Simulation summary

crystal & symmetry & method & volume [Å³/atom] \\
\hline
tetragonal magnesium vanadium germanide (MgVGe) & #129 & r²SCAN+SOC & 16.6 \\